Computed values

Task: estimate the PET-OMAD-S (machine-learned potential) result for Mg5ZnO6 [P-6m2, No. 187] (-1% biaxial strain in the (11-20) plane).
Answer: energy relative to the unstrained cell 1.162 meV/atom and mean in-plane stress, positive in tension -1.669 GPa

Task: estimate the DFT (r2SCAN) result for Ga2AlBP4 [R3m, No. 160] (-2.25% biaxial strain in the (11-20) plane, other dimensions held).
Answer: calculated band gap 1.1 eV

Q: What does DFT (r2SCAN) give for PdNiGe [P4/nmm, No. 129] (-1.5% biaxial strain in the (110) plane)?
A: The lowest optical phonon at the zone centre (negative if imaginary) is 96.24 cm⁻¹.

Task: estimate the DFT-PBEsol result for NbGaF6 [P312, No. 149] (+0.8% biaxial strain in the (0001) plane).
Answer: density 3.058 g/cm³, mean distance to the nearest neighbour 1.992 Å, shortest distance from F to its first shell of neighbours 1.906 Å, longest distance from F to its first shell of neighbours 1.906 Å and strain normal to the (0001) plane -0.757 %

Q: What does hybrid DFT (HSE06) give for Rb2Cu2SeTe [P-6m2]?
A: The density is 4.739 g/cm³, the mean distance to the nearest neighbour is 2.888 Å, the lattice constant a is 4.391 Å, the lattice constant c is 10.59 Å and the mean distance from the Rb site to its 12 nearest neighbours is 3.666 Å.

Q: What does PET-OMat-S (machine-learned potential) give for Li2MgSnSe4 [P2/m, No. 10] (remark: without LO-TO splitting)?
A: The highest zone-center phonon is 290 cm-1.

Task: estimate the DFT-PBEsol result for AgAlSiS4 [I-4, No. 82].
Answer: elastic constant C13 39.17 GPa, elastic constant C33 62.73 GPa, elastic constant C44 28.20 GPa, Poisson's ratio (Hill average) 0.300, longitudinal speed of sound in a polycrystal 4.619 km/s and transverse speed of sound in a polycrystal 2.471 km/s

Q: What does rev-vdW-DF2 give for Ba2MgIn3 [Cm, No. 8] (remark: doubtful: the cell isn't fully relaxed)?
A: The calculated band gap is 0.0 eV.

Q: What does DFT-PBEsol give for Ba2Ca4HfO8 [I4/mmm, No. 139]?
A: The electron effective mass is 0.68 m_e.

Q: What does DFT (r2SCAN) give for PbGe12Si3 [P3m1]?
A: The lowest optical phonon at the zone centre (negative if imaginary) is 25.94 cm⁻¹.

Q: What does HLE17 give for Sc2AlN3 [Immm] (-0.5% uniaxial strain along [001])?
A: The calculated band gap is 0.9 eV.

Q: What does DFT (r2SCAN) give for ZrPt2O6 [P-31m, No. 162]?
A: The lowest optical phonon at the zone centre (negative if imaginary) is 154.8 cm⁻¹, the mean lattice thermal conductivity at 300 K is 28.12 W/(m K), the lattice thermal conductivity across the c axis at 300 K is 32.30 W/(m K), the lattice thermal conductivity along the c axis at 300 K is 19.76 W/(m K) and the mean lattice thermal conductivity at 300 K with a single isotope of each element is 28.70 W/(m K).

Q: What does MACE-MPA-0 (machine-learned potential) give for VNbC2 [P-6m2, No. 187] (remark: without LO-TO splitting)?
A: The highest zone-center phonon is 565 cm-1.

Task: estimate the PET-OMat-S (machine-learned potential) result for TaMoRhPt [Pmmm, No. 47].
Answer: shear modulus (Hill average) 115.9 GPa, Young's modulus (Hill average) 299.9 GPa, Poisson's ratio (Hill average) 0.294, longitudinal speed of sound in a polycrystal 5.086 km/s, transverse speed of sound in a polycrystal 2.748 km/s and elastic Debye temperature 365.9 K

Task: estimate the DFT (LDA) result for Pt2CuGa [P4/mmm, No. 123].
Answer: formation energy -0.5 eV/atom

Q: What does DFT (r2SCAN) give for RbLi2YCl6 [R-3, No. 148] (at 4 GPa)?
A: The volume is 25 Å³/atom.

Task: estimate the SG4 result for SrCaPtAu [F-43m, No. 216].
Answer: volume 23 Å³/atom

Task: estimate the DFT-PBEsol result for platinum monosulfide (PtS) [P42/mmc, No. 131] (+2.25% shear strain between [110] and [001]).
Answer: calculated smallest direct gap 0.521 eV
When unstrained PtS (P42/mmc) is measured, the optical gap is 0.8 eV (298 K).

Task: estimate the hybrid DFT (HSE06) result for In3NAsSb [Cm, No. 8].
Answer: volume 26 Å³/atom

Task: estimate the DFT (r2SCAN) result for Sr8RuRh3 [Pm-3m].
Answer: density of states within about 0.4 eV of the Fermi level 0.725 states/eV per atom, shear modulus (Hill average) 12.50 GPa, Young's modulus (Hill average) 33.38 GPa, elastic constant C11 79.17 GPa, elastic constant C12 11.03 GPa and elastic constant C44 5.40 GPa

Q: What does optPBE-vdW give for Mg4SSe3 [Pm-3m, No. 221] (-0.8% uniaxial strain along [110])?
A: The calculated smallest direct gap is 1.931 eV.

Task: estimate the rigid-ion Morse (force field) result for MgSnO3 [P21/m] (-1.6% uniaxial strain along [010]).
Answer: lowest optical phonon at the zone centre (negative if imaginary) 96.09 cm⁻¹

Q: What does HISS give for Hf2Nb2NiPd [P4mm, No. 99] (remark: doubtful: it includes the strain energy of another functional's geometry)?
A: The energy of mixing from HfNbPd and HfNbNi in the P4/nmm structure is 9.621 meV/atom.

Q: What does DFT-PBEsol give for Cu2ZnZrSe4 [I-4]?
A: The electron effective mass is 0.56 m_e.

Task: estimate the optB88-vdW result for CaCoPtO6 [P312].
Answer: density of states within about 0.2 eV of the Fermi level 0.587 states/eV per atom, spin polarisation near the Fermi level -47.80 % and largest spin moment on one atom 0.922 μB

Q: What does DFT (r2SCAN) give for WC-type tantalum monocarbide (+2.25% shear strain between [11-20] and [1-100])?
A: The lowest optical phonon at the zone centre (negative if imaginary) is 484.8 cm⁻¹.

Q: What does rVV10 give for SbSCl [P3m1]?
A: The calculated smallest direct gap is 1.162 eV.

Task: estimate the DFT (r2SCAN) result for Ca3EuSn8 [P-3m1].
Answer: elastic constant C13 25.07 GPa, elastic constant C33 48.14 GPa, elastic constant C44 27.48 GPa, highest zone-centre vibration of the computed cell 172.2 cm⁻¹, largest spin moment on one atom 6.979 μB and energy of mixing from CaSn2 and EuSn2 in the P-3m1 structure 0.055 meV/atom

Q: What does PET-OMat-S (machine-learned potential) give for MgZn3O4 [Amm2, No. 38]?
A: The mean lattice thermal conductivity at 300 K is 19.63 W/(m K) and the mean lattice thermal conductivity at 300 K with a single isotope of each element is 20.61 W/(m K).

Task: estimate the WC result for cubic zinc(II) sulfide (+2% uniaxial strain along [001], other dimensions held).
Answer: calculated band gap 1.9 eV
Experimentally, unstrained ZnS (cubic, F-43m) has a band gap of 3.8 eV (single crystal).

Q: What does hybrid DFT (HSE06) give for HfTiRh6 [P4/mmm, No. 123]?
A: The volume is 14 Å³/atom.

Task: estimate the HSE12s result for AlGaAsSb [R3m, No. 160].
Answer: calculated smallest direct gap 0.227 eV